DFT results

DFT (LDA) gives rhombohedral lithium metaarsenate (LiAsO₃) (R-3c, No. 167) (remark: doubtful) a hole conductivity effective mass (directional harmonic mean) of 1.286 mₑ. DFT-PBE predicts that trigonal ScGa₃O₆ (P-3m1, No. 164) has a hole conductivity effective mass (directional harmonic mean) of 0.701 mₑ. mBJ predicts that trigonal tin(IV) nitride (Sn₃N₄) (P31c, No. 159) (remark: doubtful) has a hole conductivity effective mass (directional harmonic mean) of 1.764 mₑ. DFT-PBE predicts that rhombohedral NBT (NaBiTi₂O₆) (R3, No. 146) (at p = 4 GPa) has a hole conductivity effective mass (directional harmonic mean) of 1.691 mₑ. PBE+D3(BJ) gives elpasolite (dipotassium sodium aluminum hexafluoride) (remark: doubtful) a hole conductivity effective mass (directional harmonic mean) of 3.678 mₑ. DFT-PBEsol predicts that monoclinic Pb₂SnTiO₆ (P2₁/c, No. 14) (+3% isotropic strain within the (001) plane) has a hole conductivity effective mass (directional harmonic mean) of 0.867 mₑ, a total energy per atom referenced to zero strain of 20.35 meV/atom and an average in-plane stress (tensile positive) of 8.197 GPa. DFT-PBE gives tetragonal LaSi₂TaO₈ (I-4, No. 82) a hole conductivity effective mass (directional harmonic mean) of 1.270 mₑ. DFT-PBE predicts that monoclinic RbLaAl₂As₂ (Pm, No. 6) (remark: doubtful: the gap is so narrow that the bands may be inverted) has a hole conductivity effective mass (directional harmonic mean) of 0.268 mₑ. DFT-r2SCAN predicts that rhombohedral Zn₇S₄Se₃ (R3m, No. 160) (+1.6% (0001) biaxial strain, out-of-plane dimension fixed) has a hole conductivity effective mass (directional harmonic mean) of 0.422 mₑ, a total energy per atom referenced to zero strain of 5.329 meV/atom and an average in-plane stress (tensile positive) of 2.631 GPa. GLLB-SC gives trigonal HfSiC₂ (P3m1, No. 156) a hole conductivity effective mass (directional harmonic mean) of 0.977 mₑ. DFT-PBE gives a 2D form of ordered Cd₀.₅Hg₀.₅Br₂ (ε_yy = +3.2%, other strain components zero, y in-plane and ⊥ shortest lattice vector) (remark: doubtful) a hole conductivity effective mass (directional harmonic mean) of 1.060 mₑ. vdW-DF-cx gives monoclinic YScIn₂N₄ (Cm, No. 8) ([001], [010] shear strain component = +3%) (remark: doubtful) a hole conductivity effective mass (directional harmonic mean) of 0.564 mₑ. PBE+D3(BJ) gives orthorhombic AlB₇N₈ (Imm2, No. 44) (at p = 8 GPa) (remark: doubtful) a hole conductivity effective mass (directional harmonic mean) of 1.279 mₑ. DFT (LDA) gives orthorhombic KAgH₂O₂ (Pma2, No. 28) a hole conductivity effective mass (directional harmonic mean) of 1.271 mₑ. DFT-PBE gives rhombohedral NaLiTaNbO₆ (R3, No. 146) (-2.4% (0001) biaxial strain, out-of-plane dimension fixed) a hole conductivity effective mass (directional harmonic mean) of 2.551 mₑ, a total energy per atom referenced to zero strain of 12.03 meV/atom and an average in-plane stress (tensile positive) of -6.912 GPa. MS2 predicts that cubic titania (TiO₂) (Fd-3m, No. 227) (at p = 4.5 GPa) (remark: doubtful) has a hole conductivity effective mass (directional harmonic mean) of 1.359 mₑ. Experimentally, TiO2 (anatase, I41/amd) at ambient pressure has a hole mass of 0.8 m_e. DFT-PBEsol predicts that a 2D form of In₂Ga₄Se₃S₃ has a hole conductivity effective mass (directional harmonic mean) of 2.604 mₑ. DFT-PBEsol predicts that trigonal Li₂Pb₂Mg₂O₅ (P-3m1, No. 164) (remark: doubtful: the gap is so narrow that the bands may be inverted) has a hole conductivity effective mass (directional harmonic mean) of 0.810 mₑ. DFT-r2SCAN gives a 2D form of ScBiSb₂S₆ a hole conductivity effective mass (directional harmonic mean) of 0.960 mₑ. PW91 predicts that cubic perovskite rubidium trifluorozincate (+1.5% (111) biaxial strain, out-of-plane dimension fixed) (remark: doubtful) has a hole conductivity effective mass (directional harmonic mean) of 1.190 mₑ. DFT-PBEsol predicts that Ga5P2As2Sb (Imm2) has a hole conductivity effective mass (directional harmonic mean) of 0.101 mₑ, an isotropic shear modulus μ (Hill approximation) of 42.93 GPa, a Hill Young's modulus E_H of 107.0 GPa, a ν_H of 0.247 and a calculated Vickers hardness (empirical relation) of 6.482 GPa. DFT-r2SCAN predicts that K6ZnSe4 (P63mc) has a hole conductivity effective mass (directional harmonic mean) of 1.168 mₑ. DFT-PBEsol gives SnGeTi2O8 (Pmmm) (+0.8% uniaxial strain along [001]) a hole conductivity effective mass (directional harmonic mean) of 1.683 mₑ, a total energy per atom referenced to zero strain of 0.859 meV/atom and a σ_uniaxial (tensile > 0) of 3.123 GPa. DFT (LDA) predicts that orthorhombic PbTiO₄ (Cmmm, No. 65) has a hole conductivity effective mass (directional harmonic mean) of 1.711 mₑ.